We ran HISS on the complex formed by a nitrogen interstitial and scandium incorporated on the gallium sublattice in gallium(III) nitride (net spin 1 μB at charge +2 and 2 μB at charge +1) (remark: other motions may carry the capture; the carrier changes its orbital on the way; such barriers missed their lab check, and real ones can be far lower) and found that its Marcus activation energy for electron capture by the defect in charge state +2 is 0.55 eV.
We ran DD-r2SCAN on Ti on Hf's site next to a vacancy of O in monoclinic HfO2 (P21/c) (on the O site with 4 Hf neighbours at a mean 2.20 Å, net spin 1 μB at charge -1 and 2 μB at charge -2) (remark: such barriers missed their lab check, and real ones can be far lower) and found that its Marcus activation energy for electron capture by the defect in charge state -1 is 0.01 eV.
We ran DFT (r2SCAN) on chromium incorporated on the lanthanum sublattice in hexagonal lanthanum(III) oxide (net spin 3 μB at charge 0 and 4 μB at charge -1) (remark: the carrier changes its orbital on the way; one vibration describes it poorly; such barriers missed their lab check, and real ones can be far lower) and found that its Marcus activation energy for electron capture by the defect in charge state 0 is 0.00 eV.
When the complex formed by a zinc substitutional and a nitrogen substitutional in elemental silicon (net spin 1 μB at charge 0 and 0 μB at charge -1) is calculated with hybrid DFT (HSE06) (remark: from an extrapolated curve; such barriers missed their lab check, and real ones can be far lower), the Marcus activation energy for electron capture by the defect in charge state 0 is 0.75 eV, the classical hole-capture energy barrier from the crossing of the configuration-coordinate curves, initial charge -1 is 0.03 eV and the E<sub>b</sub> (Marcus), hole capture, q = -1 is 0.01 eV.
When the complex formed by an arsenic vacancy defect and nitrogen incorporated on the arsenic sublattice in gallium(III) arsenide (net spin 1 μB at charge 0 and 0 μB at charge -1, in a metastable form at charge 0) is calculated with DFT (r2SCAN) (remark: one charge is never the lowest (negative U); one vibration describes it poorly; from an extrapolated curve; such barriers missed their lab check, and real ones can be far lower), the Marcus activation energy for electron capture by the defect in charge state 0 is 0.00 eV, the classical hole-capture energy barrier from the crossing of the configuration-coordinate curves, initial charge -1 is 0.00 eV and the E<sub>b</sub> (Marcus), hole capture, q = -1 is 0.00 eV.
We ran hybrid DFT (HSE06) on the complex formed by a nitrogen vacancy defect and hafnium incorporated on the aluminum sublattice in aluminium nitride (net spin 2 μB at charge 0 and 1 μB at charge -1) (remark: the carrier changes its orbital on the way; such barriers missed their lab check, and real ones can be far lower) and found that its Marcus activation energy for electron capture by the defect in charge state 0 is 0.15 eV.
When N on O's site in alpha-Al2O3 (R-3c) (net spin 1 μB at charge +4 and 0 μB at charge +3) is calculated with DFT (r2SCAN) (remark: it has rearranged away from the named sites; the same atoms are lower as another defect; an unsure charge correction; one charge would lose its carrier to a band; from an extrapolated curve; such barriers missed their lab check, and real ones can be far lower), the E<sub>b</sub> (Marcus), hole capture, q = +3 is 0.74 eV.
We ran DD-r2SCAN on interstitial B in BN (F-43m) (net spin 0 μB at charge +1 and 1 μB at charge 0, in a metastable form at charge 0) (remark: other motions may carry the capture; such barriers missed their lab check, and real ones can be far lower) and found that its Marcus activation energy for electron capture by the defect in charge state +1 is 0.36 eV.